Calculations on Zn2SSe (space group P-4m2) with Stillinger-Weber (force field) yield a relative total energy (P3m1 phase taken as zero) of -1.91 meV per atom.

Calculations on zirconium disulphide (space group P-3m1) (lattice fixed to that of TiS2) with PBE+D3(BJ) yield a mean density of states in a window of roughly ±0.2 eV centred on EF of 0.118 states/eV per atom.

With DFT-PBEsol, we obtain for Th2N2BrCl (space group P21/m) ((001)-plane biaxial strain: -3%) (remark: doubtful) a hole effective mass mh* harmonically averaged over directions of 1.182 m₀.

With PBE+U, we obtain for brownmillerite-type Ca2MnAlO5 a net spin moment of 0.44 μ_B/atom.